aminated m-HfO2(001) with 3.8 bridging NH2/nm² and 3.8 bridging OH/nm², reaction N-H* + HfCl4 → N-HfCl3* + HCl, in-plane cell area 1.06 nm², pressure of the gas 10 Pa by transition-state theory on ωB97M-V//r²SCAN+rVV10 (remark: r2SCAN+rVV10 missed its lab check on sticking probabilities; the slab has a lower form; with estimated vibrations) -> log10 of the rate constant of the reaction from the adsorbed state in s⁻¹ (250 °C) -0.9
non-crystalline SiO2 with 4.1 surface OH groups per square nanometer, reaction O-[C3H9Si]* + Cu(hfac)2 → O-Cu(hfac)* + [C3H9Si]hfac (Cu(hfac)2 = bis(hexafluoroacetylacetonato)copper) at a full inhibitor layer of (dimethylamino)trimethylsilane (bound by SiMe3(NMe2) + H* → SiC3H9* + C2H7N; 2.8 per nm²), in-plane cell area 1.45 nm², pressure of the gas 10 Pa by transition-state theory on optB88-vdW//r²SCAN+rVV10 (remark: not checked against measurements; crowded by its periodic images; one patch of a glass that a learned potential made; the slab has a lower form; with estimated vibrations) -> log10 of the rate constant of the reaction from the adsorbed state in s⁻¹ (250 °C) -11.8